Simulation summary

CuSn3O4, ultrathin sheet by PBEsol+U (remark: doubtful) → work function 5.25 eV